DFT results

SrYAg₂ (No. 123), using the SrCaAg₂ cell parameters
functional: hybrid DFT (HSE06)
mean Fermi velocity: 5.308 10⁵ m/s

AgNi2Ga (P4/mmm)
functional: HSEsol
remark: doubtful
mean Fermi velocity: 5.555 10⁵ m/s

TaAl (No. 63)
functional: WC
remark: doubtful
mean Fermi velocity: 4.897 10⁵ m/s

In₂CuAg (No. 6)
functional: HISS
remark: doubtful
mean Fermi velocity: 10.50 10⁵ m/s

Sr2MgAl (P4mm)
functional: r2SCAN-L
mean Fermi velocity: 4.052 10⁵ m/s

HfNi3 (Pm-3m)
functional: DFT (r2SCAN)
mean Fermi velocity: 2.055 10⁵ m/s

InBSb₂ (No. 25)
functional: DFT (PBEsol)
remark: doubtful
mean Fermi velocity: 9.024 10⁵ m/s

Ni₂CuGa (No. 123)
functional: AM05
remark: doubtful
mean Fermi velocity: 3.841 10⁵ m/s

Ba2IrCu (R3m), -1.5% biaxial strain in the (0001) plane
functional: DFT (PBEsol)
remark: doubtful
mean Fermi velocity: 2.744 10⁵ m/s

MgCdZn2 (I4/mmm)
functional: HSE12
remark: doubtful
mean Fermi velocity: 13.82 10⁵ m/s

Sc₂RuPt (No. 123)
functional: DFT (PBEsol)
remark: doubtful
mean Fermi velocity: 5.032 10⁵ m/s

Hf₃Sn (No. 221)
functional: r2SCAN-L
mean Fermi velocity: 3.040 10⁵ m/s

Au₂CuZn (No. 123)
functional: DFT (r2SCAN)
remark: doubtful
mean Fermi velocity: 12.20 10⁵ m/s

Zn₂PtAg (No. 123)
functional: WC
remark: doubtful
mean Fermi velocity: 9.924 10⁵ m/s

CaLu₂Ru (No. 123), using the CaY₂Ru cell parameters
functional: DFT (LDA)
remark: doubtful
mean Fermi velocity: 2.845 10⁵ m/s

Ni₂AuAl (No. 123), using the Ni₂AuGa cell parameters
functional: rSCAN
mean Fermi velocity: 3.031 10⁵ m/s
largest spin moment on one atom: 0.000 μB

PdIn (No. 194)
functional: DFT (LDA)
remark: doubtful
mean Fermi velocity: 8.825 10⁵ m/s

Au₂CuSn (No. 6)
functional: HSEsol
remark: doubtful
mean Fermi velocity: 9.858 10⁵ m/s

Ba₂SrNa (No. 65), using the Ba₂SrCa cell parameters
functional: rSCAN
remark: doubtful
mean Fermi velocity: 2.738 10⁵ m/s

SrYGa₂ (No. 38)
functional: DFT (PBEsol)
mean Fermi velocity: 2.448 10⁵ m/s
shear modulus (Hill average): 26.85 GPa
Young's modulus (Hill average): 66.95 GPa
Drude plasma energy (mean over directions): 2.245 eV
resistivity times mean free path, ρλ (mean over directions): 32.47 10⁻¹⁶ Ω m²
Poisson's ratio (Hill average): 0.247

LaBr2 (R3m), +1.2% biaxial strain in the (0001) plane
functional: vdW-DF3-opt1
mean Fermi velocity: 1.076 10⁵ m/s
energy relative to the unstrained cell: 1.566 meV/atom
mean in-plane stress, positive in tension: 0.630 GPa

SrRhP (No. 187)
functional: DFT (r2SCAN)
remark: doubtful
mean Fermi velocity: 3.656 10⁵ m/s

TaPdGe (No. 187)
functional: DFT (r2SCAN)
remark: doubtful
mean Fermi velocity: 3.221 10⁵ m/s

Mg₂PtZn (No. 123)
functional: r2SCAN+SOC
remark: doubtful
mean Fermi velocity: 10.44 10⁵ m/s

RhPt3 (P4/mmm)
functional: r2SCAN+SOC
remark: doubtful
mean Fermi velocity: 2.938 10⁵ m/s

BaSrPtZn (No. 160)
functional: HSE12+SOC
remark: doubtful
mean Fermi velocity: 4.419 10⁵ m/s

RbCoSe₂ (No. 119)
functional: OFR2
remark: doubtful
mean Fermi velocity: 3.105 10⁵ m/s

TiAl3 (Pmmm)
functional: DFT (r2SCAN)
remark: doubtful
mean Fermi velocity: 4.178 10⁵ m/s

BaCaAuGa (No. 160), using the BaCaIrGa cell parameters
functional: r2SCAN+SOC
remark: doubtful
mean Fermi velocity: 2.974 10⁵ m/s

L1₂-ordered Pt₃Ag, +0.8% uniaxial strain parallel to [001]
functional: hybrid DFT (HSE06)
mean Fermi velocity: 5.505 10⁵ m/s
energy relative to the unstrained cell: 0.401 meV/atom
uniaxial stress, positive in tension: 0.961 GPa

Ag (No. 166)
functional: DFT (r2SCAN)
remark: doubtful
mean Fermi velocity: 13.82 10⁵ m/s

TiZrZn₂ (No. 225), using the HfZrZn₂ cell parameters
functional: DFT (PBEsol)
remark: doubtful
mean Fermi velocity: 2.602 10⁵ m/s